| Formula | Space group | Theory | Calculated difference between the minimum direct gap and the fundamental gap with the optimally tuned hybrid functional [eV] |
|---|---|---|---|
| SrS3 | Aea2 | an optimally tuned hybrid (PBE-based, with a spin-orbit correction) | 0.00 |